aluminium nitride, O_N-Zr_Al pair, +1 charge state, S = 1/2, symmetry close to Cs / PBEsol on HSE06 geometries / N↑ − N↓ summed over all Al atoms 0.18 electrons / N↑ − N↓ summed over all N atoms 0.18 electrons / N↑ − N↓ summed over all O atoms 0.07 electrons / N↑ − N↓ summed over all Zr atoms 0.58 electrons